DFT results

At the r2SCAN+SOC level, Nb₃Mo₅ [Amm2] shows a density of states within about 0.2 eV of the Fermi energy of 0.541 states/eV per atom. According to WC, Ni₅Ag₃ [Cmmm] (in the Pd₅Ag₃ lattice) (remark: doubtful) has a density of states within about 0.2 eV of the Fermi energy of 1.660 states/eV per atom. According to r2SCAN+rVV10, Ti₄NiPd [P4/mmm] has a density of states within about 0.2 eV of the Fermi energy of 0.655 states/eV per atom. At the HISS level, BiCuO₄ [Cmmm] ((001)-plane biaxial strain: -1%) (remark: doubtful: it relaxed to a cell whose proportions differ from the given one's by over 8%) shows a density of states within about 0.2 eV of the Fermi energy of 0.143 states/eV per atom, an elastic strain energy of 2.149 meV atom⁻¹ and an avg. in-plane stress (+ = tension) of -3.281 GPa.